Calculated properties

| Crystal | Space group | Method | Formation enthalpy [eV per atom] | measured |
|---|---|---|---|---|
| rhombohedral Sc3MgPtP5 | R3m, rhombohedral | r2SCAN+rVV10 | -1.18 | - |
| Zn2NI | Pnma | vdW-DF-cx | -0.28 | - |
| monoclinic SnIr2O7 | P21/c, monoclinic | r2SCAN+rVV10 | -1.10 | - |
| orthorhombic ZrTi2Fe2Rh3Sn3 | Imm2, orthorhombic | r²SCAN | -0.57 | - |
| orthorhombic KBa2Mn2As3 | Cmcm, orthorhombic | r²SCAN | -0.90 | - |
| hexagonal MgSn5N4 | P-6m2, hexagonal | r2SCAN+rVV10 | -0.16 | - |
| monoclinic LaTaCuSi | C2/m, monoclinic | r²SCAN | -0.44 | - |
| CuSeO3 | P-1 | r2SCAN+rVV10 | -0.80 | CuSeO3 (orthorhombic, Pbca): formation enthalpy -431.5 kJ/mol (298 K) |
| monoclinic BiTa2S7 | P21/m, monoclinic | r2SCAN+rVV10 | -0.80 | - |
| Ge2C | Cmmm | r²SCAN | 0.34 | - |
| CsPbH3 | Pm-3m | r2SCAN+rVV10 | 0.01 | - |
| orthorhombic TmPtScO5 | Pbam, orthorhombic | r²SCAN | -2.69 | - |